Computed values

Compound & Symmetry & Theory & Result \\
\hline
OsSe$_2$Br$_{12}$ & C2/m, monoclinic & r²SCAN+rVV10 shifted to the HSE06 gap & calculated E$_{onset}$ − E$_g$ 0.03 eV; energy at which direct absorption first reaches 10 per micrometre 1.38 eV; α$_{dir}$(589 nm) 3.6 per μm; photovoltaic efficiency limit of a 0.5 μm film from direct optical transitions 23.0 % \\
Ra2PoO & P4/nmm & r²SCAN shifted to the HSE06 gap+SOC & calculated E$_{onset}$ − E$_g$ 0.09 eV; energy at which direct absorption first reaches 10 per micrometre 2.84 eV; α$_{dir}$(589 nm) 3.0 per μm; photovoltaic efficiency limit of a 0.5 μm film from direct optical transitions 22.8 % \\
Ca$_2$AlMoO$_6$ & P2$_1$/c, monoclinic & r²SCAN+U shifted to the HSE06 gap & calculated E$_{onset}$ − E$_g$ 0.19 eV; energy at which direct absorption first reaches 10 per micrometre 1.96 eV; α$_{dir}$(589 nm) 23 per μm; photovoltaic efficiency limit of a 0.5 μm film from direct optical transitions 17.6 % \\
CrVI4 & P-1 & r²SCAN+U+rVV10 shifted to the HSE06 gap & calculated E$_{onset}$ − E$_g$ 0.06 eV; energy at which direct absorption first reaches 10 per micrometre 3.08 eV; α$_{dir}$(589 nm) 0.00 per μm; photovoltaic efficiency limit of a 0.5 μm film from direct optical transitions 12.1 % \\
TlIn$_4$Cl$_5$ & I4/m, tetragonal & r²SCAN+rVV10 shifted to the HSE06 gap & calculated E$_{onset}$ − E$_g$ 0.01 eV; energy at which direct absorption first reaches 10 per micrometre 2.90 eV; α$_{dir}$(589 nm) 3.9 per μm; photovoltaic efficiency limit of a 0.5 μm film from direct optical transitions 22.8 % \\
RbAgBiBr$_6$ & C2, monoclinic & r²SCAN+rVV10 shifted to the HSE06 gap & calculated E$_{onset}$ − E$_g$ 0.13 eV; energy at which direct absorption first reaches 10 per micrometre 1.31 eV; α$_{dir}$(589 nm) 14 per μm; photovoltaic efficiency limit of a 0.5 μm film from direct optical transitions 22.8 % \\
Cs$_2$Zr$_7$CI$_{18}$ & R$\bar{3}$, rhombohedral & r²SCAN shifted to the HSE06 gap+SOC & calculated E$_{onset}$ − E$_g$ 0.08 eV; energy at which direct absorption first reaches 10 per micrometre 1.47 eV; α$_{dir}$(589 nm) 0.61 per μm; photovoltaic efficiency limit of a 0.5 μm film from direct optical transitions 4.3 % \\
C$_{40}$H$_{24}$S$_2$ & P$\bar{1}$, triclinic & r²SCAN+rVV10 shifted to the HSE06 gap & calculated E$_{onset}$ − E$_g$ 0.00 eV; energy at which direct absorption first reaches 10 per micrometre 1.28 eV; photovoltaic efficiency limit of a 0.5 μm film from direct optical transitions 29.8 % \\